Calculated properties

crystal; symmetry; case; theory; remark; result
aluminum nitride; -; Zn–vacancy defect pair (Zn_Al–V_N), N↑ − N↓ equivalent to 0 μB at q = +2 and 1 μB at q = +1; DD-r²SCAN; such values missed their lab check; emission width at 0 K (electron capture at charge +2) 0.55 eV
gallium arsenide; -; As–vacancy defect pair (As_Ga–V_Ga), N↑ − N↓ equivalent to 2 μB at q = +1 and 1 μB at q = 0; r²SCAN; "the same atoms are lower as another defect; the spin is unsure; depends on the cell's size; such values missed their lab check"; emission width at 0 K (electron capture at charge +1) 0.09 eV
rutile tin dioxide; -; substitutional Hg impurity at the Sn site, N↑ − N↓ equivalent to 1 μB at q = -1 and 0 μB at q = -2; r²SCAN; such values missed their lab check; emission width at 0 K (hole capture at charge -2) 0.43 eV
zinc-blende SiGe; F-43m; P–vacancy defect pair (P_Ge–V_Si), chemically ordered alloy, total spin moment of 2 μ_B in the -1 charge state and 1 μ_B in the -2 charge state; r²SCAN; "the spin is unsure; such values missed their lab check"; emission width at 0 K (hole capture at charge -2) 0.10 eV
sinoite (disilicon dinitride oxide); -; substitutional Ti impurity at the Si site, net magnetization 2 μB (q = -2), 1 μB (q = -3), metastable geometry for q = -2; DD-r²SCAN; "one charge is never the lowest (negative U); such values missed their lab check"; "emission width at 0 K (electron capture at charge -2) 0.72 eV; emission width at 0 K (hole capture at charge -3) 0.66 eV"
monoclinic ZrO2; P21/c; Tc on Zr's site, net spin 2 μB at charge +1 and 3 μB at charge 0; HSE; "the host also self-traps holes; such values missed their lab check"; emission width at 0 K (hole capture at charge 0) 0.45 eV
InGaZnO4; P2/m; N on O's site next to Sn on In's site, with its cations ordered, on the In site with 6 O neighbours at a mean 2.19 Å and the O site with 3 In + 1 Zn neighbours at a mean 2.12 Å, net spin 2 μB at charge +2 and 1 μB at charge +1, in a metastable form at charge +1; DD-r²SCAN; "one charge is never the lowest (negative U); the pair isn't bound at some charges; such values missed their lab check"; emission width at 0 K (electron capture at charge +2) 0.48 eV
4H-SiC; P63mc; Mg on Si's site next to Mg on Si's site, on the hexagonal site of Si and the quasi-cubic site of Si, net spin 5 μB at charge +1 and 4 μB at charge 0, in a metastable form at charge 0; r²SCAN; "the spin is unsure; one charge would lose its carrier to a band; such values missed their lab check"; emission width at 0 K (electron capture at charge +1) 0.27 eV